Relaxed structures from a DFT study of interstitial C near the interface of SiO2 on the polar faces of 4H-SiC (model 3)

They can include metastable forms and reference structures, such as a clean host or a free molecule. Learned potentials proposed many of the starting structures, and made any amorphous part.

A periodic cell (C92H8O62Si119, charge -2), relaxed in HSE06:
281
Lattice="11.0972 0 0 -0.4268 11.089 0 -0.2774 0.1456 26.3739" pbc="T T T"
C 4.099 4.472 0.637
C 3.295 7.464 0.623
C 0.013 0.013 0.726
C 7.901 0.669 0.729
C 10.086 2.952 0.748
C 7.106 3.722 0.699
C 4.98 1.488 0.754
C 1.932 2.154 0.783
C 1.132 5.179 0.778
C 9.279 5.926 0.828
C 6.299 6.675 0.838
C 0.345 8.125 0.842
C 8.524 8.893 0.854
C 5.481 9.579 0.883
C 2.391 10.382 0.865
Si 9.683 1.179 1.232
Si 6.697 1.969 1.32
Si 3.687 2.722 1.264
Si 8.817 4.192 1.339
Si 5.828 4.942 1.336
Si 2.85 5.72 1.277
Si 4.176 10.838 1.343
Si 0.685 3.451 1.355
Si -0.121 6.417 1.397
Si 8.013 7.156 1.409
Si 5.001 7.899 1.389
Si 2.036 8.623 1.396
Si 10.222 9.401 1.414
Si 7.169 10.1 1.428
Si 1.588 0.506 1.628
C 9.683 1.226 3.201
C 6.691 1.984 3.236
C 3.689 2.73 3.201
C 8.825 4.194 3.243
C 5.831 4.935 3.236
C 2.857 5.695 3.206
C 0.711 3.46 3.254
C -0.122 6.421 3.286
C 7.995 7.164 3.293
C 4.983 7.884 3.284
C 2.025 8.632 3.295
C 10.164 9.391 3.312
C 7.158 10.09 3.319
C 4.135 10.855 3.26
C 1.58 0.508 3.428
Si 8.404 2.461 3.844
Si 5.407 3.211 3.845
Si 2.424 3.967 3.843
Si 6.285 0.25 3.868
Si 3.312 1.016 3.908
Si 0.266 1.751 3.906
Si 10.533 4.697 3.878
Si 7.549 5.427 3.868
Si 4.554 6.167 3.871
Si 1.588 6.91 3.89
Si 9.705 7.663 3.903
Si 6.699 8.38 3.903
Si 3.723 9.13 3.901
Si 8.857 10.607 3.897
Si 0.747 9.85 3.962
C 6.275 0.257 5.772
C 3.295 1.015 5.8
C 0.286 1.753 5.799
C 8.408 2.475 5.757
C 5.409 3.22 5.752
C 2.428 3.968 5.756
C 10.541 4.707 5.779
C 7.548 5.434 5.769
C 4.555 6.173 5.771
C 1.584 6.919 5.79
C 9.694 7.663 5.8
C 6.694 8.383 5.795
C 3.712 9.138 5.798
C 0.737 9.869 5.843
C 8.848 10.613 5.798
Si 1.578 0.523 6.417
Si 9.683 1.25 6.399
Si 6.695 1.986 6.365
Si 3.708 2.743 6.386
Si 0.725 3.479 6.396
Si 8.834 4.205 6.374
Si 5.835 4.944 6.374
Si 2.855 5.686 6.397
Si -0.123 6.432 6.406
Si 7.983 7.161 6.393
Si 4.984 7.897 6.399
Si 2.013 8.637 6.431
Si 10.119 9.383 6.432
Si 7.132 10.112 6.39
Si 4.143 10.863 6.401
C 1.572 0.528 8.317
C 9.687 1.252 8.28
C 6.692 1.99 8.253
C 3.701 2.746 8.271
C 0.73 3.485 8.292
C 8.843 4.218 8.261
C 5.834 4.955 8.263
C 2.85 5.695 8.29
C -0.12 6.446 8.301
C 7.988 7.17 8.279
C 4.978 7.902 8.289
C 2.003 8.646 8.323
C 10.117 9.391 8.326
C 7.129 10.111 8.282
C 4.131 10.865 8.286
Si 7.978 0.754 8.877
Si 4.972 1.511 8.884
Si 2.008 2.257 8.934
Si 10.116 2.975 8.892
Si 7.128 3.724 8.852
Si 4.121 4.462 8.904
Si 1.148 5.211 8.929
Si 9.272 5.949 8.901
Si 6.28 6.684 8.886
Si 3.274 7.411 8.941
Si 8.415 8.886 8.938
Si 5.414 9.63 8.898
Si 2.424 10.377 8.931
Si 10.53 11.119 8.947
Si 0.298 8.168 8.965
C 7.97 0.748 10.748
C 7.132 3.733 10.715
C 4.959 1.516 10.767
C 2.01 2.272 10.843
C 10.116 2.97 10.772
C 4.111 4.471 10.795
C 1.141 5.222 10.829
C 9.288 5.961 10.787
C 6.286 6.694 10.762
C 3.263 7.414 10.848
C 5.408 9.63 10.781
C 2.416 10.388 10.824
C 0.302 8.189 10.886
C 8.424 8.881 10.851
C 10.52 11.133 10.858
Si 6.688 2 11.29
Si 8.85 4.226 11.328
Si 5.842 4.965 11.313
Si 9.631 1.272 11.442
Si 0.703 3.5 11.428
Si 4.989 7.9 11.398
Si 7.121 10.116 11.393
Si 4.134 10.873 11.396
Si 1.568 0.544 11.451
Si 3.727 2.763 11.479
Si 2.837 5.684 11.487
Si -0.118 6.459 11.485
Si 7.991 7.136 11.452
Si 2.014 8.681 11.507
Si 10.115 9.419 11.532
C 6.68 1.982 13.097
C 5.822 4.974 13.124
C 8.877 4.243 13.151
C 1.565 0.588 13.332
C 0.67 3.517 13.305
C 4.993 7.871 13.265
C 7.104 10.094 13.26
C 4.148 10.873 13.273
C 9.572 1.29 13.365
C 3.76 2.777 13.45
C 2.829 5.669 13.438
C -0.092 6.483 13.406
C 7.994 7.092 13.375
C 2.046 8.719 13.438
C 10.119 9.454 13.492
Si 6.283 0.314 13.767
Si 6.705 8.339 13.846
Si 3.323 1.021 13.916
Si 0.197 1.797 13.856
Si 8.243 2.642 13.867
Si 5.614 3.289 13.89
Si 10.477 4.761 13.921
Si 7.499 5.249 13.889
Si 4.598 6.13 13.86
Si 2.354 3.91 14.045
Si 9.68 7.677 14.028
Si 3.822 9.153 13.967
Si 8.733 10.651 14.01
Si 1.626 6.995 14.055
Si 0.773 9.994 14.081
C 7.123 3.714 15.104
O 6.382 0.513 15.374
O 3.377 0.866 15.533
O 0.032 1.905 15.463
O 4.817 5.933 15.46
H 9.658 7.653 15.509
O 6.671 8.239 15.465
O 10.167 4.863 15.552
O 4.199 9.136 15.589
O 8.399 10.666 15.632
O 2.012 3.646 15.671
O 1.787 7.213 15.682
O 0.981 10.263 15.72
H 7.126 3.696 16.188
Si 0.964 2.68 16.528
Si 5.517 8.734 16.491
Si 7.048 11.099 16.457
Si 2.36 0.2 16.599
Si 10.498 4.943 17.142
Si 4.701 6.026 17.062
Si 1.883 6.786 17.249
O 1.651 1.474 17.325
O 6.262 9.931 17.275
O 7.801 1.226 17.407
O -0.013 3.485 17.526
O 0.592 5.922 17.491
O 3.169 5.857 17.488
O 5.179 7.517 17.484
O 5.543 4.847 17.722
O 2.712 10.602 17.802
O 9.357 5.585 18.094
O 1.874 7.883 18.427
O 7.147 3.22 18.91
Si 7.662 1.673 18.954
Si 5.817 4.091 19.135
O 10.571 7.784 19.421
Si 2.625 10.628 19.428
O 9.214 1.576 19.458
Si 9.64 6.443 19.484
O 4.519 3.227 19.551
Si 0.989 8.3 19.744
O 6.63 0.782 19.773
O 3.848 9.671 19.843
O 1.206 9.91 19.83
O 8.18 6.885 19.967
O 3.099 1.033 20.057
O 6.097 5.227 20.23
O 5.788 7.827 20.362
O 10.398 5.458 20.505
Si 3.925 2.272 20.74
Si 6.767 6.609 20.704
Si 4.872 9.042 20.929
Si 9.395 1.692 21.059
O 1.476 7.71 21.184
O 10.183 3.033 21.421
Si 6.491 0.751 21.526
O 5.82 10.181 21.457
O 5.11 1.675 21.615
O 7.892 1.741 21.606
O 10.261 0.46 21.686
O 2.952 3.206 21.677
Si 10.447 4.542 21.831
O 3.916 8.344 22.035
O 3.025 5.851 22.094
O 7.057 6.409 22.278
Si 2.636 7.42 22.303
O 0.802 4.58 22.512
Si 2.408 4.434 22.589
O 9.325 5.077 22.856
O 6.629 0.571 23.203
Si 9.677 11.162 23.247
O 8.912 9.752 23.338
Si 8.136 6.014 23.402
O 2.233 7.719 23.878
O 9.242 1.183 24
O 8.779 7.356 23.991
O 0.003 11.142 24.032
O 2.749 4.291 24.181
Si 7.613 1.187 24.293
Si 8.194 8.801 24.42
O 7.517 2.798 24.483
O 6.594 8.805 24.555
O 5.229 3.974 24.694
O 7.425 5.337 24.672
O 4.204 6.419 24.837
O 4.202 9.204 24.853
Si 3.946 4.836 25.139
Si 3.375 7.826 25.089
Si 6.758 3.966 25.212
Si 5.651 9.886 25.435
Si 0.838 0.395 25.547
C 7.165 0.259 25.718
O 1.37 1.962 25.752
O 1.743 10.54 25.826
O 8.788 9.111 25.889
H 4.74 1.595 26.032
H 9.831 3.139 26.024
H 0.8 5.326 26.054
H 9.011 6.117 26.111
H 6.047 6.855 26.119
H 0.069 8.282 26.121

A periodic cell (C183H16O124Si238, charge +2), relaxed in HSE06:
561
Lattice="10.6704 11.089 0 -11.524 11.089 0 -0.2774 0.1456 26.3739" pbc="T T T"
Si -1.303 1.295 0.549
C -0.935 3.116 0.467
C 7.549 11.871 0.541
C 4.113 4.493 0.614
C 3.274 7.479 0.584
C -11.452 11.114 0.616
C 6.706 14.855 0.638
C 3.693 15.592 0.596
C 2.847 18.588 0.588
C 1.972 2.183 0.724
C 1.158 5.236 0.747
C -5.588 9.658 0.678
C 5.508 9.652 0.662
C -0.387 11.148 0.746
C -3.487 11.888 0.665
C -6.493 12.617 0.71
C 4.597 12.62 0.698
C 1.528 13.276 0.744
C -1.394 14.109 0.73
C -4.397 14.857 0.686
C 0.729 16.315 0.744
C -1.8 5.981 0.792
C -4.783 6.719 0.754
C 6.308 6.711 0.765
C 0.334 8.178 0.793
C -2.583 8.984 0.814
C 8.511 8.982 0.8
C -8.676 10.412 0.83
C 2.412 10.415 0.83
C -2.228 17.063 0.787
C -0.091 19.266 0.797
Si -7.797 13.844 1.246
Si 3.278 13.851 1.23
Si 0.737 3.504 1.277
Si -2.254 4.252 1.259
Si 2.871 5.745 1.27
Si -3.071 7.218 1.348
Si 5.006 7.94 1.294
Si -6.085 7.952 1.294
Si 7.176 10.182 1.332
Si -6.898 10.889 1.291
Si 4.182 10.888 1.279
Si -1.75 12.36 1.275
Si -4.782 13.119 1.314
Si 6.303 13.132 1.271
Si 0.299 14.591 1.338
Si -2.679 15.334 1.32
Si -5.68 16.071 1.308
Si 5.415 16.08 1.283
Si 2.439 16.839 1.26
Si -3.499 18.289 1.345
Si -0.105 6.468 1.372
Si 2.03 8.661 1.369
Si -0.868 9.454 1.407
Si -3.917 10.193 1.36
Si -0.532 17.543 1.367
Si 1.606 19.748 1.379
Si -1.302 20.533 1.379
Si -9.903 11.647 1.582
Si 1.197 11.637 1.619
C -1.335 1.357 2.354
C 0.737 3.491 3.2
C -2.234 4.228 3.183
C 2.884 5.737 3.178
C -3.079 7.223 3.228
C -6.087 7.945 3.192
C 5.004 7.945 3.191
C -3.928 10.166 3.234
C 7.168 10.172 3.226
C -6.925 10.886 3.2
C 4.173 10.89 3.194
C -1.792 12.367 3.198
C -4.795 13.112 3.2
C 6.302 13.108 3.182
C -7.803 13.85 3.168
C 3.291 13.853 3.157
C 0.321 14.59 3.228
C -2.67 15.329 3.213
C -5.668 16.071 3.196
C 5.435 16.07 3.179
C 2.46 16.824 3.172
C -0.52 17.547 3.248
C -3.508 18.309 3.229
C -0.098 6.458 3.252
C 2.041 8.668 3.256
C -0.917 9.429 3.283
C 1.611 19.761 3.263
C -1.344 20.523 3.274
C -9.913 11.627 3.387
C 1.189 11.634 3.409
C 9.302 12.335 3.593
Si 2.474 4.017 3.822
Si -3.528 5.497 3.824
Si 4.585 6.217 3.834
Si -4.375 8.441 3.847
Si 6.708 8.416 3.846
Si -5.214 11.389 3.849
Si -3.082 13.599 3.837
Si -6.081 14.346 3.823
Si 4.985 14.356 3.812
Si 2.027 15.096 3.827
Si -3.949 16.56 3.838
Si 4.156 17.31 3.825
Si -0.529 4.745 3.863
Si 1.611 6.951 3.874
Si -1.37 7.704 3.881
Si -7.35 9.168 3.864
Si 3.738 9.171 3.862
Si 0.768 9.89 3.945
Si -2.216 10.656 3.872
Si 5.864 11.385 3.856
Si -8.158 12.133 3.883
Si 2.913 12.139 3.885
Si -0.116 12.884 3.906
Si 7.867 13.734 3.937
Si -0.959 15.821 3.861
Si 1.187 18.032 3.872
Si -1.793 18.762 3.879
Si 0.497 1.848 4.017
Si 8.831 10.463 3.993
Si 0.348 20.968 3.958
C 2.459 4.002 5.724
C -3.515 5.475 5.72
C 4.586 6.218 5.726
C -4.375 8.43 5.736
C 6.719 8.428 5.737
C -5.221 11.384 5.737
C 5.876 11.383 5.743
C -3.086 13.603 5.731
C -6.082 14.345 5.717
C 5.015 14.344 5.71
C 2.036 15.091 5.726
C -3.946 16.566 5.73
C 4.163 17.305 5.719
C 0.343 1.794 5.836
C -0.524 4.737 5.751
C 1.612 6.953 5.761
C -1.376 7.697 5.766
C -7.356 9.173 5.754
C 3.74 9.175 5.753
C 0.763 9.903 5.815
C -2.227 10.649 5.76
C 8.862 10.619 5.822
C -8.196 12.131 5.766
C 2.904 12.136 5.767
C -0.105 12.878 5.782
C 7.996 13.615 5.776
C -0.951 15.829 5.75
C 1.187 18.04 5.76
C -1.801 18.783 5.766
C 0.333 20.992 5.824
Si -4.797 13.111 6.35
Si 5.439 16.075 6.346
Si 0.768 3.54 6.417
Si -2.229 4.27 6.382
Si 2.889 5.727 6.377
Si -0.093 6.475 6.392
Si -3.087 7.207 6.366
Si -6.079 7.935 6.371
Si 5.008 7.935 6.375
Si 2.04 8.673 6.413
Si -0.952 9.42 6.413
Si 7.131 10.135 6.406
Si -3.937 10.15 6.37
Si -6.917 10.89 6.385
Si 4.163 10.893 6.388
Si -9.889 11.626 6.439
Si 1.183 11.643 6.405
Si -1.809 12.375 6.383
Si 9.287 12.369 6.413
Si 6.27 13.107 6.377
Si -7.779 13.863 6.37
Si 3.309 13.864 6.369
Si 0.332 14.602 6.385
Si -2.659 15.331 6.357
Si -5.657 16.073 6.35
Si 2.464 16.809 6.375
Si -0.516 17.547 6.392
Si -3.516 18.285 6.371
Si 1.623 19.752 6.416
Si -1.364 20.48 6.449
C -2.222 4.252 8.245
C -3.081 7.202 8.243
C -4.802 13.108 8.226
C 6.291 13.106 8.24
C -7.79 13.861 8.244
C 3.309 13.861 8.245
C -2.65 15.338 8.232
C -5.66 16.074 8.23
C 5.439 16.073 8.226
C -3.508 18.292 8.247
C 0.765 3.518 8.286
C 2.884 5.724 8.262
C -0.087 6.476 8.275
C -6.085 7.932 8.253
C 5.011 7.933 8.257
C 2.037 8.675 8.296
C -0.95 9.42 8.298
C -3.938 10.14 8.252
C 7.152 10.137 8.273
C -6.933 10.891 8.26
C 4.163 10.891 8.263
C -9.914 11.64 8.311
C 1.18 11.644 8.294
C -1.806 12.369 8.253
C 9.291 12.368 8.265
C 0.337 14.603 8.268
C 2.459 16.813 8.259
C -0.514 17.564 8.275
C 1.612 19.762 8.298
C -1.374 20.503 8.318
Si -3.943 3.756 8.84
Si -4.365 14.841 8.832
Si 2.048 2.284 8.93
Si -0.948 3.007 8.887
Si 4.155 4.489 8.888
Si 1.185 5.247 8.923
Si -1.794 5.987 8.887
Si -4.786 6.713 8.865
Si 6.309 6.711 8.868
Si 3.307 7.438 8.925
Si 0.331 8.199 8.948
Si -2.651 8.917 8.919
Si -5.648 9.656 8.882
Si 5.438 9.654 8.896
Si -8.631 10.396 8.927
Si 2.456 10.402 8.92
Si -0.534 11.148 8.931
Si 10.567 11.142 8.947
Si -3.512 11.871 8.859
Si 7.578 11.868 8.875
Si -6.517 12.625 8.87
Si 4.57 12.624 8.879
Si 1.614 13.372 8.919
Si -1.375 14.092 8.872
Si 3.727 15.577 8.887
Si 0.757 16.326 8.912
Si -2.221 17.066 8.881
Si 2.885 18.524 8.923
Si -3.08 19.998 8.933
Si -0.089 19.278 8.958
C -3.935 3.755 10.694
C -4.777 6.715 10.736
C -3.519 11.858 10.725
C 7.577 11.858 10.735
C -6.53 12.624 10.747
C -1.374 14.082 10.745
C -4.361 14.844 10.689
C -5.205 17.804 10.739
C -0.114 0.066 10.844
C -0.948 2.992 10.754
C 4.145 4.489 10.775
C 1.178 5.245 10.812
C -1.776 5.985 10.762
C 3.299 7.433 10.828
C -2.64 8.904 10.826
C -5.653 9.649 10.761
C 5.441 9.649 10.771
C -8.64 10.405 10.81
C 2.456 10.407 10.808
C -0.54 11.155 10.835
C 4.566 12.623 10.754
C -9.477 13.379 10.827
C 1.62 13.379 10.822
C 3.719 15.578 10.774
C 0.751 16.332 10.806
C -2.204 17.073 10.759
C 2.873 18.522 10.826
C -3.067 19.992 10.835
C 0.338 8.212 10.861
C -0.087 19.298 10.867
Si -2.216 4.249 11.308
Si -5.224 4.988 11.3
Si -4.801 13.11 11.273
Si 6.293 13.111 11.281
Si -2.642 15.336 11.303
Si -5.649 16.074 11.299
Si 0.741 3.519 11.413
Si -3.073 7.16 11.433
Si -6.072 7.919 11.384
Si 5.023 7.916 11.391
Si -3.941 10.138 11.379
Si 7.154 10.136 11.39
Si -6.923 10.892 11.388
Si 4.17 10.892 11.395
Si -9.915 11.65 11.441
Si 1.179 11.651 11.436
Si -1.857 12.383 11.422
Si 9.239 12.383 11.434
Si 0.312 14.607 11.407
Si -3.5 18.244 11.436
Si 2.874 5.704 11.477
Si -0.085 6.483 11.466
Si -9.044 8.697 11.495
Si 2.051 8.699 11.493
Si -0.948 9.44 11.513
Si -7.759 13.87 11.47
Si 3.333 13.87 11.47
Si 2.446 16.792 11.473
Si -0.512 17.566 11.464
Si -1.373 20.525 11.52
C -2.188 4.26 13.123
C -5.241 4.993 13.109
C -4.807 13.089 13.078
C 6.289 13.09 13.085
C -2.615 15.348 13.12
C -5.667 16.08 13.109
C -3.955 10.112 13.248
C 0.71 3.525 13.286
C -6.067 7.885 13.252
C 5.029 7.883 13.258
C 7.142 10.112 13.258
C -6.905 10.887 13.265
C 4.193 10.888 13.273
C -9.916 11.685 13.317
C 1.18 11.686 13.314
C -1.914 12.396 13.343
C 0.282 14.615 13.283
C 2.865 5.682 13.43
C -0.06 6.495 13.378
C -3.069 7.11 13.352
C -9.013 8.729 13.423
C 2.083 8.729 13.424
C 9.183 12.396 13.351
C -7.726 13.876 13.441
C 3.37 13.877 13.443
C 2.438 16.771 13.426
C -0.488 17.582 13.377
C -3.495 18.197 13.355
C -0.942 9.467 13.467
C -1.367 20.554 13.472
Si 0.24 1.803 13.837
Si -4.355 8.355 13.831
Si 6.742 8.352 13.836
Si -5.198 11.425 13.758
Si 5.9 11.427 13.771
Si -0.189 12.893 13.833
Si -3.242 13.749 13.844
Si -2.816 2.663 13.851
Si -0.583 4.768 13.883
Si -3.561 5.27 13.867
Si 4.634 6.141 13.858
Si -8.161 12.118 13.912
Si 2.933 12.119 13.914
Si -5.872 14.394 13.875
Si 5.222 14.397 13.877
Si -1.012 15.856 13.884
Si -3.987 16.355 13.867
Si 4.206 17.233 13.853
Si 2.39 3.919 14.035
Si 1.652 7.004 14.034
Si -1.383 7.691 14.006
Si -7.237 9.166 13.955
Si 3.859 9.165 13.96
Si -2.32 10.668 13.987
Si 8.779 10.665 13.994
Si 1.961 15.009 14.032
Si 1.224 18.093 14.031
Si -1.809 18.776 14.008
Si -10.287 10.001 14.064
Si 0.807 10.002 14.061
C -3.935 3.739 15.088
C -4.36 14.822 15.085
O 0.091 1.877 15.446
O -5.076 11.644 15.37
O 6.037 11.653 15.383
O -0.341 12.972 15.442
O -0.892 4.837 15.509
O -6.244 5.939 15.46
O 4.855 5.93 15.465
H -1.404 7.662 15.487
O 6.712 8.248 15.457
O -4.387 8.251 15.453
O -8.101 11.936 15.531
O 2.993 11.936 15.534
O -1.322 15.931 15.512
H -1.828 18.748 15.489
O -6.861 9.143 15.581
O 4.238 9.142 15.586
O -2.641 10.683 15.617
O 8.464 10.673 15.624
O 2.05 3.641 15.662
O 1.772 7.208 15.667
O -10.082 10.255 15.704
O 1.009 10.257 15.702
O 1.62 14.733 15.659
O 1.342 18.299 15.664
H -3.933 3.736 16.173
H -4.357 14.814 16.169
Si -3.99 11.102 16.434
Si 7.119 11.095 16.446
Si 1.015 2.657 16.511
Si -5.54 8.742 16.477
Si 5.558 8.737 16.481
Si 0.583 13.75 16.507
Si -9.126 11.267 16.587
Si 1.962 11.269 16.587
Si -0.584 4.892 17.093
Si 4.71 6.04 17.062
Si -1.012 15.985 17.098
Si 4.278 17.138 17.056
Si 1.862 6.767 17.223
Si 1.433 17.86 17.22
O -4.792 9.947 17.259
O 6.305 9.943 17.264
O -9.818 12.547 17.324
O 1.271 12.55 17.321
O -3.632 12.295 17.439
O 0.006 3.441 17.5
O 0.585 5.885 17.487
O 3.175 5.884 17.478
O -5.879 7.529 17.488
O 5.22 7.523 17.489
O 7.502 12.271 17.465
O -0.421 14.534 17.501
O 0.157 16.979 17.488
O 2.745 16.976 17.473
O -8.378 10.542 17.806
O 2.7 10.545 17.812
O -6.022 15.938 17.788
O 5.067 15.945 17.781
O -1.774 5.496 18.016
O -2.193 16.584 18.035
O 1.822 7.855 18.417
O 1.401 18.949 18.413
Si -3.927 12.742 18.939
Si 7.175 12.754 18.946
O -4.48 14.257 19.003
O 6.59 14.254 18.975
Si -5.789 15.185 19.195
Si 5.286 15.184 19.183
Si -1.476 6.276 19.432
O -0.593 7.65 19.423
Si -8.508 10.535 19.418
Si 2.559 10.543 19.423
Si -1.904 17.381 19.444
O -1.009 18.748 19.425
O -7.047 14.268 19.637
O 4.031 14.26 19.618
Si 0.904 8.222 19.712
O -5.004 11.767 19.668
O 6.118 11.763 19.683
O -2.526 12.638 19.744
Si 0.489 19.318 19.712
O -9.931 9.837 19.834
O 1.142 9.832 19.835
O 8.558 12.726 19.79
O -7.259 9.615 19.909
O 3.811 9.632 19.921
O -2.925 6.683 19.997
O -3.358 17.82 19.973
O -8.446 12.027 20.061
O 2.615 12.037 20.065
O -5.11 5.205 20.321
O -0.689 5.179 20.349
O -5.517 16.309 20.321
O -1.148 16.304 20.403
O -5.225 7.854 20.52
O 5.851 7.872 20.482
Si -4.326 6.539 20.772
Si -7.665 13.267 20.759
Si 3.41 13.274 20.751
Si -4.755 17.663 20.75
Si -6.317 8.935 21.03
Si 4.759 8.935 21.023
O 1.355 7.624 21.164
O 0.935 18.726 21.166
Si -5.238 11.686 21.279
Si 5.844 11.683 21.284
Si -2.449 12.716 21.347
Si 8.595 12.824 21.39
O -5.506 10.157 21.735
O 5.577 10.153 21.735
O -6.484 12.63 21.669
O 4.594 12.627 21.653
O -1.732 3.234 21.841
Si -0.745 4.511 21.811
O -8.594 14.126 21.761
O -2.034 14.196 21.772
O 2.506 14.155 21.755
Si -1.176 15.548 21.824
O 3.807 8.124 22.039
O -7.285 8.151 22.05
O -1.401 11.668 21.976
O 9.686 11.828 22.037
O -3.905 12.307 21.955
O 7.165 12.317 21.992
O 2.781 5.687 22.085
O 2.373 16.81 22.106
Si 2.465 7.265 22.282
O -4.407 17.512 22.329
Si 2.043 18.386 22.293
O 0.685 4.115 22.422
O -3.978 6.345 22.35
O 0.275 15.256 22.439
Si 2.286 4.241 22.61
Si 1.873 15.359 22.615
O -1.415 5.6 22.783
O -1.95 16.497 22.855
O -2.279 9.563 23.272
O 8.718 9.713 23.281
Si -2.833 5.973 23.409
Si -1.578 11.015 23.43
Si -3.306 17.098 23.419
Si 9.501 11.113 23.452
O 2.026 7.559 23.858
O 1.591 18.719 23.858
O -0.114 11.046 24.113
O -11.205 11.056 24.08
O 2.676 4.184 24.204
O 2.281 15.292 24.203
O -2.793 18.401 24.217
O -2.507 7.23 24.35
O -3.271 4.83 24.447
Si -3.023 8.727 24.434
O -2.51 11.845 24.446
Si -3.442 19.832 24.408
O -4.63 8.699 24.522
O 8.601 11.962 24.537
O 6.483 8.593 24.553
O 5.903 11.048 24.561
O 6.592 13.5 24.589
O -6.296 15.093 24.648
O 4.855 15.294 24.587
O -3.924 16.155 24.55
O -7.125 9.134 24.69
O 3.968 9.057 24.683
O -5.181 11.182 24.694
O -4.244 13.587 24.664
O 4.092 6.359 24.77
O 3.64 17.522 24.77
Si 3.173 7.682 25.041
Si -7.93 7.763 25.043
Si 3.898 4.778 25.108
Si 7.045 12.065 25.072
Si 6.318 14.971 25.146
Si 3.477 15.941 25.096
Si 5.38 9.631 25.174
Si -5.713 9.725 25.19
Si -3.919 12.108 25.179
Si -4.787 14.979 25.208
Si -10.582 11.449 25.496
Si 0.399 11.492 25.563
O 1.436 1.937 25.697
O 0.94 13.062 25.722
H -1.111 3.62 25.808
O -2.517 9.392 25.81
O 8.565 9.411 25.794
O -9.272 10.51 25.773
O 1.749 10.563 25.799
H 0.834 5.393 26.022
H 6.054 6.846 26.045
H -5.042 6.877 26.033
H -6.765 12.746 25.986
H 4.314 12.747 25.974
H -1.637 14.276 26.007
H 0.394 16.45 26.02
H -2.046 6.168 26.077
H 0.052 8.333 26.071
H -2.476 17.226 26.071
H -0.367 19.417 26.074
